a-Si₃N₄ surface bearing 4.3 NH₂ groups and 4.3 NH groups per nm², reaction N-H* + Mo(NtBu)2(NMe2)2 → N-Mo(NtBu)2(NMe2)* + HNMe2 (Mo(NtBu)2(NMe2)2 = bis(tert-butylimido)bis(dimethylamido)molybdenum) at a full inhibitor layer of acetylacetone (enol) (bound by Hacac + NH2* → C5H7O2* + NH3; 3.4 per nm²), in-plane cell area 1.16 nm², pressure of the gas 10 Pa / transition-state theory on rev-vdW-DF2//r2SCAN+rVV10 (remark: not checked against measurements; crowded by its periodic images; from a constrained structure, not a true saddle; its edge-sharing tetrahedra may be unusually reactive; one patch of a glass that a learned potential made; the slab has a lower form; with estimated vibrations) / log10 of the rate constant of the reaction from the adsorbed state in s⁻¹ (250 °C): -61.9
clean (100)-oriented TiN surface, reaction [C6H18NSi2]* + Ru(EtCp)2 → EtCp* + [C6H18NSi2]Ru(EtCp) (Ru(EtCp)2 = bis(ethylcyclopentadienyl)ruthenium) at a full inhibitor layer of hexamethyldisilazane (bound by SiMe3(NHSiMe3) → Si2C6H18N* + ½ H2; 1.7 per nm²), in-plane cell area 1.78 nm², pressure of the gas 10 Pa / transition-state theory on rev-vdW-DF2//r2SCAN+rVV10 (remark: not checked against measurements; from a constrained structure, not a true saddle; its electronic state is in doubt; with estimated vibrations) / log10 of the rate constant of the reaction from the adsorbed state in s⁻¹ (250 °C): -46.9
amorphous MoO3 with 4.1 OH per nm² (a model of molybdenum's native oxide), reaction O-H* + Ru(C6H6)(chd) → O-Ru(chd)(C6H6·H)* (Ru(C6H6)(chd) = (benzene)(1,3-cyclohexadiene)ruthenium), 1.46 nm² cell, gas at 10 Pa / transition-state theory on HSE06-D3(BJ)//r2SCAN+rVV10 (remark: r2SCAN+rVV10 missed its lab check on sticking probabilities; a lower path may exist; from a constrained structure, not a true saddle; its electronic state is in doubt; one patch of a glass that a learned potential made; with estimated vibrations) / log10 of the rate constant of the reaction from the adsorbed state in s⁻¹ (250 °C): -10.2
amorphous SiO2 with 4.1 OH per nm², reaction [C2H2N3]* + HfCl4 → Cl* + [C2H2N3]HfCl3 at a full inhibitor layer of 1,2,4-triazole (bound by triazole + OH* → C2H2N3* + H2O; 3.4 per nm²), less one molecule per cell,, 1.45 nm² cell, gas at 10 Pa / transition-state theory on optB88-vdW//r2SCAN+rVV10 (remark: not checked against measurements; one patch of a glass that a learned potential made; the slab has a lower form; with estimated vibrations) / log10 of the rate constant of the reaction from the adsorbed state in s⁻¹ (250 °C): -1.2